DFT results

Crystal & System & Functional & Remark & Adsorbate binding energy (negative = attractive) [eV] & Change in E_ads with respect to the pristine surface (positive = less strongly bound) [eV] \\
\hline
CH3 adsorbed on Si-terminated CoSi2(111) precovered with 9.9 Cl per nm² & 1.12 nm² cell & RPBE//rev-vdW-DF2 & the same calculation in rev-vdW-DF2 missed its lab check on clean surfaces; the surface itself rearranges; the layer rearranges into a higher form than its reference, and a lower one may exist; an adsorbed state may be short-lived; the layer has a lower arrangement that the search missed; may include a further rebuilding of the surface & -0.56 & 1.33 \\